{"compound": "Sn3Ga2", "space_group": "R-3c", "method": "DFT-r2SCAN", "mean Bader charge (Ga) [e]": -0.11, "mean Bader charge (Sn) [e]": 0.07}
{"compound": "K8OI3Br3", "space_group": "R-3m", "method": "r2SCAN+rVV10", "mean Bader charge (K) [e]": 0.82, "mean Bader charge (O) [e]": -1.52, "mean Bader charge (I) [e]": -0.82, "mean Bader charge (Br) [e]": -0.85}